First-principles data

r²SCAN+rVV10 gives SrHfO3(001) grown on Cu2O(110) a shortest distance across the interface of 1.79 Å.